{"compound": "amorphous Si3N4 surface with 4.3 NH2 nm⁻² and 4.3 NH nm⁻²", "system": "reaction N-H* + MoO2Cl2 → N-MoO2Cl* + HCl at a full inhibitor layer of pinacolborane (bound by HBpin + H* → BC6H12O2* + H2; 1.7 per nm²), less one molecule per cell,, supercell area of 1.16 nm²", "method": "r2SCAN+rVV10", "remark": "one patch of a glass that a learned potential made; the slab has a lower form", "interatomic distance between the reacting molybdenum and nitrogen atoms at the transition state [Å]": 1.97, "interatomic distance between the reacting nitrogen and hydrogen atoms at the transition state [Å]": 1.51, "interatomic distance between the reacting molybdenum and chlorine atoms at the transition state [Å]": 3.46, "interatomic distance between the reacting hydrogen and chlorine atoms at the transition state [Å]": 1.43}